First-principles data

formula & space group & measured & method & bulk modulus B$_{0}$ [GPa] \\
\hline
Al$_{2}$NP & #160 & - & PET-OMat-S+D3(BJ) (machine-learned potential) & 117 \\
intermetallic Ag$_{4}$CuNiSn$_{2}$ & #6 & - & PET-OMat-S (machine-learned potential) & 82 \\
Ti$_{2}$Zr$_{2}$CN$_{3}$ & #166 & - & MACE-MPA-0 (machine-learned potential) & 258 \\
alpha-quartz SiO2 & P3221 & bulk modulus 37 GPa (quartz, adiabatic) & LDA & 50 \\